Al3AsInN2P (Pmm2, #25) was studied in r²SCAN, where its crystal density equals 4.159 g/cm^3, its nearest-neighbor distance averaged over all atoms equals 2.095 Å, its lattice constant a equals 3.503 Å, its cell length b equals 7.336 Å, its lattice parameter c equals 5.122 Å and its average nearest-neighbor distance around In (CN = 2) equals 2.310 Å.
Ca2Mg2SeS3 (Amm2) was studied in HSE, where its crystal density equals 2.746 g/cm^3, its nearest-neighbor distance averaged over all atoms equals 2.578 Å, its lattice constant a equals 5.562 Å, its cell length b equals 4.097 Å, its lattice parameter c equals 16.13 Å and its average nearest-neighbor distance around S (CN = 5) equals 2.727 Å.
Within r²SCAN, B2GeSnV4 (P-6m2, #187) is found to have a crystal density of 6.627 g/cm^3, a nearest-neighbor distance averaged over all atoms of 2.254 Å, a lattice constant a of 3.098 Å, a lattice parameter c of 12.56 Å and an avg. NN distance at the V site (3 neighbors) of 2.105 Å.
TaV4W (Cmmm, #65) was studied in GGA-PBEsol, where its crystal density equals 11.12 g/cm^3, its nearest-neighbor distance averaged over all atoms equals 2.606 Å, its lattice constant a equals 4.324 Å, its cell length b equals 9.145 Å, its lattice parameter c equals 4.293 Å and its avg. NN distance at the V site (8 neighbors) equals 2.626 Å.
Within r2SCAN+D3(BJ), HfSeS4 (P-1) is found to have a crystal density of 4.864 g/cm^3, a nearest-neighbor distance averaged over all atoms of 2.511 Å and an average nearest-neighbor distance around Se (CN = 6) of 2.512 Å.
Within r²SCAN, LaO6TaZr (P4_2nm, #102) is found to have a crystal density of 6.715 g/cm^3, a nearest-neighbor distance averaged over all atoms of 2.049 Å, a lattice constant a of 4.993 Å, a lattice parameter c of 10.06 Å and an avg. NN distance at the La site (6 neighbors) of 2.400 Å.
Within r²SCAN, CN2V6 (P-31m, #162) is found to have a crystal density of 6.079 g/cm^3, a nearest-neighbor distance averaged over all atoms of 1.987 Å, a lattice constant a of 4.918 Å, a lattice parameter c of 4.509 Å and an avg. NN distance at the V site (3 neighbors) of 1.993 Å.
Within r2SCAN+rVV10, GeO6Sn3 (R3, #146) is found to have a crystal density of 5.432 g/cm^3, a nearest-neighbor distance averaged over all atoms of 2.025 Å, a lattice constant a of 5.264 Å, a lattice parameter c of 20.05 Å, an average nearest-neighbor distance around Sn (CN = 3) of 2.083 Å and an average nearest-neighbor distance around Ge (CN = 3) of 1.964 Å.
RbAuH3 (I4/mmm) was studied in r²SCAN, where its crystal density equals 5.831 g/cm^3, its nearest-neighbor distance averaged over all atoms equals 1.938 Å, its lattice constant a equals 6.104 Å, its lattice parameter c equals 8.726 Å and its average nearest-neighbor distance around Rb (CN = 12) equals 3.107 Å.
Within r²SCAN, CaGe2Pt2Si4Sr (Amm2, #38) is found to have a crystal density of 6.848 g/cm^3, a nearest-neighbor distance averaged over all atoms of 2.585 Å, a lattice constant a of 6.126 Å, a cell length b of 6.125 Å, a lattice parameter c of 10.02 Å and an average nearest-neighbor distance around Ca (CN = 17) of 3.321 Å.
HfN4Ru3 (Pm-3m, #221) was studied in r²SCAN, where its crystal density equals 10.76 g/cm^3, its nearest-neighbor distance averaged over all atoms equals 2.181 Å, its lattice constant a equals 4.363 Å and its avg. NN distance at the Ru site (6 neighbors) equals 2.181 Å.
CoIn2Ni (P4/mmm, #123) was studied in r²SCAN, where its crystal density equals 9.491 g/cm^3, its nearest-neighbor distance averaged over all atoms equals 2.701 Å, its lattice constant a equals 3.135 Å, its lattice parameter c equals 6.183 Å and its avg. NN distance at the In site (12 neighbors) equals 2.839 Å.